Simulation summary

Crystal & Space group & System & Functional & Remark & HSE06-calculated migration energy Em of H_i along the easiest route [eV] \\
\hline
ordered Mg0.5Zn0.5O & P3m1 & - & HSE06 (on a learned potential's structures, which DFT didn't relax again where its forces were small, with any size correction from that potential's own relaxations, and in HSE06's lattice) & - & 0.69 \\
Mg2TiO4 & P4122 & ion: H, by: interstitial, directions: 1 & HSE06 (on a learned potential's structures, which DFT didn't relax again where its forces were small, with any size correction from that potential's own relaxations, and in HSE06's lattice) & - & 0.39 \\
Ca1 Mg1 O2 & R-3m & ion: H, by: interstitial, directions: 1 & a search for hops corrected in HSE06 (with a learned potential, which alone relaxed some or all structures) & - & 0.28 \\
Hf1 O5 Sc2 & C2/c & ion: H, by: interstitial, directions: 1 & a search for hops corrected in HSE06 (with a learned potential, which alone relaxed some or all structures) & - & 0.99 \\
Ba2FeTaO6 & Fm-3m & ion: H, by: interstitial, directions: 1 & a search for hops corrected in HSE06 (with a learned potential, which alone relaxed some or all structures) & - & 0.67 \\
SrV2O5 & Pmmn & - & HSE06 (on a learned potential's structures, which DFT didn't relax again where its forces were small, with any size correction from that potential's own relaxations, and in HSE06's lattice) & here with no correction for the supercell's size & 0.31 \\